compound & system & theory & remark & result \\
\hline
bare Ge(100), with buckled dimers (p(2×2)) & surface Ge atom (bonded to 3 Ge, and to C of the adsorbate; 0.5 Å below the adsorbate-free surface's top heavy atom; one of 2 alike) beside intact adsorbed thiophene, coverage 0.78 per nm² & HSE06 ΔSCF on r2SCAN+rVV10 geometries & its lab check passed, but had no case like this; a 3p hole stands in for the 3d one & Ge 3d5/2 binding energy (referenced to the vacuum level of the adsorbate-free surface, calibrated to one measured line) 33.73 eV; germanium 3d5/2 core-electron binding energy shift (ΔCEBE) from the same level in the substrate -0.09 eV \\
bare Si0.5Ge0.5(100), with buckled dimers (p(2×2)) & surface Ge atom (bonded to 2 Si and Ge, and to C of the adsorbate; 0.5 Å below the adsorbate-free surface's top heavy atom) beside intact adsorbed hexafluorobutadiene, coverage 0.82 per nm² & PBEsol ΔSCF on r2SCAN+rVV10 geometries & its lab check passed, but had no case like this; one random arrangement of the alloy; a 3p hole stands in for the 3d one & Ge 3d5/2 binding energy (referenced to the vacuum level of the adsorbate-free surface, calibrated to one measured line) 34.22 eV; germanium 3d5/2 core-electron binding energy shift (ΔCEBE) from the same level in the substrate 0.29 eV \\
bare AlN(10-10) & Ge atom (in GeH3; bonded to 3 H, and to N of the surface) of reacted GeH4 (split into GeH3 (on N) and H (on Al)), coverage 1.08 per nm² & PBEsol ΔSCF on r2SCAN+rVV10 geometries & its lab check passed, but had no case like this; a 3p hole stands in for the 3d one; other products may be lower & Ge 3d5/2 binding energy (referenced to the vacuum level of the adsorbate-free surface, calibrated to one measured line) 36.04 eV \\